Computed values

Formula & Symmetry & System & Functional & Result \\
\hline
(1 5 1)-oriented Cu1 Ga1 Pd3 surface & No. 63 & - & r2SCAN meta-GGA & work function Φ 4.82 eV \\
Co1 Mn3 Sc2 & No. 63 & - & r2SCAN meta-GGA & bulk modulus B 85 GPa \\
Ta2Co21B6 & Fm-3m & - & r2SCAN meta-GGA & maximum magnetic moment on an individual atom 2.11 μB; magnetization 1.01 T; magnitude of the spin polarisation P at the Fermi energy 40 %; ferromagnetic stabilization energy relative to the lowest competing magnetic order 18 meV per magnetic atom \\
Tb2AgSi3 & Fmmm & (110) surface & r2SCAN meta-GGA & work function Φ 3.81 eV \\